Computed values

According to WC, CuMnP in P4/nmm has a density of states within about 0.2 eV of the Fermi energy of 0.269 states/eV per atom and a largest local spin magnetic moment μ$_{spin}$ of 3.029 μ_B.